Calculated properties

FeCoAs2 (Pmn21)
functional: PBE
remark: doubtful
density of states within about 0.2 eV of the Fermi level: 0.346 states/eV per atom

InAg2 (P63/mmc)
functional: PBEsol
density of states within about 0.2 eV of the Fermi level: 0.258 states/eV per atom

V (vanadium) (Im-3m)
functional: RPBE
density of states within about 0.2 eV of the Fermi level: 1.851 states/eV per atom
mean Fermi velocity: 3.750 10⁵ m/s
shear modulus (Hill average): 39.20 GPa
Young's modulus (Hill average): 109.3 GPa
elastic constant C11: 248.3 GPa
elastic constant C12: 133.0 GPa
lab value: shear modulus 46.4 GPa, Young's modulus 127 GPa, C11 227.9 GPa (single crystal, 293 K, ultrasonic), C12 119 GPa (single crystal, 300 K)

ordered Sn0.5Ge0.5N (I-42d)
functional: LDA
remark: doubtful
density of states within about 0.2 eV of the Fermi level: 0.042 states/eV per atom

RuCo2Si (Fm-3m)
functional: LDA
remark: doubtful
density of states within about 0.2 eV of the Fermi level: 1.632 states/eV per atom

MoCsF3 (Pm-3m)
functional: PBE
density of states within about 0.2 eV of the Fermi level: 1.064 states/eV per atom

Cd3Cu5 (Pmm2), on the lattice of Cd3Zn5
functional: PBE+D3(BJ)
density of states within about 0.2 eV of the Fermi level: 0.328 states/eV per atom

MoTaS2Se2 (P-6m2), -3% biaxial strain in the (0001) plane, other dimensions held
functional: PBE+D3(BJ)
density of states within about 0.2 eV of the Fermi level: 0.596 states/eV per atom
energy relative to the unstrained cell: 28.38 meV/atom
mean in-plane stress, positive in tension: -7.793 GPa

ordered ScGa0.5Al0.5 (Cmmm), +0.8% biaxial strain in the (100) plane
functional: optB86b-vdW
density of states within about 0.2 eV of the Fermi level: 0.625 states/eV per atom
mean Fermi velocity: 3.092 10⁵ m/s

ordered Sc0.5Ga0.5N (P4/mmm), on the lattice of ScInN2
functional: PBE
remark: doubtful
density of states within about 0.2 eV of the Fermi level: 0.062 states/eV per atom

GdLuTe2 (R-3m)
functional: LDA (VWN)
remark: doubtful
density of states within about 0.2 eV of the Fermi level: 1.110 states/eV per atom
spin polarisation near the Fermi level: -54.98 %

MoSSe (P3m1), on the lattice of HfSSe
functional: LDA
remark: doubtful
density of states within about 0.2 eV of the Fermi level: 0.625 states/eV per atom

WNbHfC3 (P3m1)
functional: SCAN
density of states within about 0.2 eV of the Fermi level: 0.338 states/eV per atom

PtNiCo3 (P3m1), on the lattice of PtNiAl3
functional: AM05
remark: doubtful: a control may not isolate what it is meant to, or may not be quite as described
density of states within about 0.2 eV of the Fermi level: 1.466 states/eV per atom

NbN (P-62m)
functional: PBE
density of states within about 0.2 eV of the Fermi level: 0.146 states/eV per atom

MnAl (manganese aluminum) (Pm-3m), on the lattice of MnRh
functional: LDA
density of states within about 0.2 eV of the Fermi level: 1.104 states/eV per atom
mean Fermi velocity: 2.568 10⁵ m/s
spin polarisation near the Fermi level: -81.51 %
largest spin moment on one atom: 1.781 μB
lab value: unstrained MnAl (τ, P4/mmm): ordered moment 1.94 μB (for Mn)